Compound	Space group	System	Method	Surface energy γ [J/m2]
FeCo3Al2	P4/mmm	(103) surface	r2SCAN+rVV10	2.73